Calculated properties

Q: What does DFT (r2SCAN) give for tetragonal Mn3Co4Al (I4/mmm, no. 139)?
A: The mean Bader basin volume V_Bader of Mn is 10.5 Å³, the mean Bader basin volume V_Bader of Co is 13.6 Å³ and the mean Bader basin volume V_Bader of Al is 5.5 Å³.

Task: estimate the DFT (r2SCAN) result for cubic V6CrCo (Pm-3, no. 200).
Answer: mean Bader basin volume V_Bader of V 11.6 Å³, mean Bader basin volume V_Bader of Cr 15.4 Å³ and mean Bader basin volume V_Bader of Co 16.4 Å³

Task: estimate the DFT (r2SCAN) result for pseudowollastonite-type BaGeO3 (C2/c, no. 15).
Answer: mean Bader basin volume V_Bader of Ba 25.2 Å³, mean Bader basin volume V_Bader of Ge 8.7 Å³ and mean Bader basin volume V_Bader of O 18.2 Å³

Q: What does DFT (r2SCAN) give for triclinic Rb2LaHgF8 (P-1, no. 2)?
A: The mean Bader basin volume V_Bader of Rb is 24.8 Å³, the mean Bader basin volume V_Bader of La is 18.6 Å³, the mean Bader basin volume V_Bader of Hg is 16.7 Å³ and the mean Bader basin volume V_Bader of F is 15.4 Å³.

Q: What does DFT (r2SCAN) give for Sc2Ti2O5Se2 (I4/mmm)?
A: The mean Bader basin volume V_Bader of Sc is 10.0 Å³, the mean Bader basin volume V_Bader of Ti is 7.3 Å³, the mean Bader basin volume V_Bader of O is 14.2 Å³ and the mean Bader basin volume V_Bader of Se is 31.6 Å³.

Task: estimate the r2SCAN+rVV10 result for triclinic MnP2S8 (P-1, no. 2).
Answer: mean Bader basin volume V_Bader of Mn 9.3 Å³, mean Bader basin volume V_Bader of P 10.1 Å³ and mean Bader basin volume V_Bader of S 26.6 Å³

Q: What does DFT (r2SCAN) give for chalcopyrite CuGaSe2 (I-42d, no. 122)?
A: The mean Bader basin volume V_Bader of Cu is 15.2 Å³, the mean Bader basin volume V_Bader of Ga is 14.8 Å³ and the mean Bader basin volume V_Bader of Se is 28.6 Å³.

Q: What does r2SCAN+rVV10 give for orthorhombic TlCuTeSe3 (Cmcm, no. 63)?
A: The mean Bader basin volume V_Bader of Tl is 28.3 Å³, the mean Bader basin volume V_Bader of Cu is 13.6 Å³, the mean Bader basin volume V_Bader of Te is 22.9 Å³ and the mean Bader basin volume V_Bader of Se is 27.4 Å³.

Task: estimate the DFT (r2SCAN) result for Y2Al2Sn (Cmmm).
Answer: mean Bader basin volume V_Bader of Y 17.5 Å³, mean Bader basin volume V_Bader of Al 22.7 Å³ and mean Bader basin volume V_Bader of Sn 34.6 Å³

Q: What does DFT (r2SCAN) give for trigonal La2MgZn6 (P-3m1, no. 164)?
A: The mean Bader basin volume V_Bader of La is 24.2 Å³, the mean Bader basin volume V_Bader of Mg is 8.1 Å³ and the mean Bader basin volume V_Bader of Zn is 21.4 Å³.

Q: What does DFT (r2SCAN) give for orthorhombic K3AmSi2O7 (Cmcm, no. 63)?
A: The mean Bader basin volume V_Bader of K is 19.6 Å³, the mean Bader basin volume V_Bader of Am is 17.7 Å³, the mean Bader basin volume V_Bader of Si is 2.8 Å³ and the mean Bader basin volume V_Bader of O is 17.3 Å³.

Task: estimate the r2SCAN+rVV10 result for monoclinic C7H20Cl3CoN4O5 (Pc, no. 7).
Answer: mean Bader basin volume V_Bader of N 10.1 Å³, mean Bader basin volume V_Bader of H 5.0 Å³, mean Bader basin volume V_Bader of Co 8.0 Å³, mean Bader basin volume V_Bader of C 7.3 Å³, mean Bader basin volume V_Bader of O 16.3 Å³ and mean Bader basin volume V_Bader of Cl 21.1 Å³

Task: estimate the DFT (r2SCAN) result for tetragonal CsRbCd2F6 (P4/mmm, no. 123).
Answer: mean Bader basin volume V_Bader of Cs 31.7 Å³, mean Bader basin volume V_Bader of Rb 25.5 Å³, mean Bader basin volume V_Bader of Cd 13.8 Å³ and mean Bader basin volume V_Bader of F 15.1 Å³

Task: estimate the DFT (r2SCAN) result for tetragonal Hf2TaAg (P4/mmm, no. 123).
Answer: mean Bader basin volume V_Bader of Hf 16.9 Å³, mean Bader basin volume V_Bader of Ta 22.8 Å³ and mean Bader basin volume V_Bader of Ag 22.9 Å³

Q: What does DFT (r2SCAN) give for NbO-type MoN?
A: The mean Bader basin volume V_Bader of Mo is 12.2 Å³ and the mean Bader basin volume V_Bader of N is 10.7 Å³.

Task: estimate the r2SCAN+U result for SrCoAsO6 (P312).
Answer: mean Bader basin volume V_Bader of Sr 17.4 Å³, mean Bader basin volume V_Bader of Co 6.4 Å³, mean Bader basin volume V_Bader of As 5.8 Å³ and mean Bader basin volume V_Bader of O 13.6 Å³